Computed values

1. CaBe2Sb2 in P-3m1: HSE06 computed band gap 0.75 eV
2. CuAlGe in R-3m, (0001)-oriented surface: r2SCAN surface energy σ 0.56 J m-2
3. CaTaB4 in P6/mmm: PET-OMat, on slabs that it relaxed and DFT didn't ⟨γ⟩_Wulff (MLIP-only slab relaxation) 1.68 J m-2, area fraction of the dominant facet family in the Wulff shape (slabs relaxed by MLIP only) 47 %, equilibrium morphology flatness (slabs optimized with a machine-learning force field alone) 1.94, elongation of the equilibrium crystal habit, based on surface slabs optimised with a machine-learned potential alone 1, Wulff shape sphericity from slabs relaxed only with a machine-learned potential 0.88
4. CoBe2 in I4/mmm: PBE computed band gap 0.00 eV
5. SrCd2Br6 in C2/m: rev-vdW-DF2 crystallographic density D_x 4.65 g/cm^3, formation energy with respect to competing phases 31 meV per atom
6. ZnBeS2 in R3m, P-for-S substitution: the study of a defect (r2SCAN+rVV10, against HSE06's band edges, with one trapped carrier's self-interaction removed) defect formation energy (DFE) with E_F at the center of the band gap, under defect-favoring growth conditions 0.42 eV
7. Ba3Mg6Bi5Sb in P31m: a search for surface states (r2SCAN) computed extent of unoccupied surface states into the band gap 0.00 eV, computed extension of filled surface states into the gap from the valence band edge 0.00 eV, computed energy range of the band gap covered by surface states 0.00 eV
8. Au3In/Ag(111) at −1.5% strain, 250 °C, 1 Pa: RPBE (remark: counted from water less hydrogen) energy of adsorbed oxygen 2.11 eV
9. LiGe2N3 in Cc: r2SCAN ionisation energy of a hydrogen-like donor 50.96 meV, donor Bohr radius 15.5 Å, static dielectric constant for point-charge screening 9.1
10. BaGd2NiO5 in Immm: r2SCAN+U crystallographic density D_x 7.73 g/cm^3
11. NiPtGe in P4/nmm, (111)-oriented surface, without spin polarization: r2SCAN E_vac − E_F 4.99 eV
12. RbNa2BaH5 in Amm2: r2SCAN V/N 18.0 Å^3/atom
13. H–Si–Si–CH3 dimers at +1% strain: VASP (PBE, half hole) Si 2p core-level shift of the left atom 0.25 eV
14. Ni2SbTe in P-6m2: r2SCAN heat of formation -0.20 eV atom⁻¹
15. cubic CsPbCl3 in Pm-3m: HSE06 computed band gap 2.65 eV
16. Co3AlO6 in R3: r2SCAN magnetic moment 0.00 Bohr magnetons per atom
17. PrFe2P2 in I4/mmm: r2SCAN (remark: 4f moments left out) maximum atomic magnetic moment μ_max 2.31 Bohr magnetons, saturation magnetic polarisation J_s 0.00 T, magnitude of the spin polarization at the Fermi level 0.0 %, energy advantage of parallel spin alignment over the best alternative arrangement -79 meV per magnetic atom
18. Ba3Nb8O13 in I4/mmm: r2SCAN+rVV10 V/N 13.8 Å^3/atom
19. Ti2Sb in I4/mmm: r2SCAN magnetic moment 0.00 Bohr magnetons per atom
20. Ga2SnS5 in Imm2, (100)-oriented surface: r2SCAN+rVV10 semi-local DFT ionization potential (IP) 6.20 eV, electron affinity (semilocal DFT) 4.43 eV
21. Si: silicon with 1 C and 2 Si added, structure 416a2b: r2SCAN E − E_initial -0.51 eV
22. TlInO2Cl2 in P2/c: r2SCAN+rVV10 magnetic moment 0.00 Bohr magnetons per atom
23. Li2PdCl6 in R-3: vdW-DF-cx crystallographic density D_x 2.98 g/cm^3, formation energy with respect to competing phases 45 meV per atom
24. BaIrAl in P4/nmm, (001) surface: r2SCAN+rVV10 E_vac − E_F 2.39 eV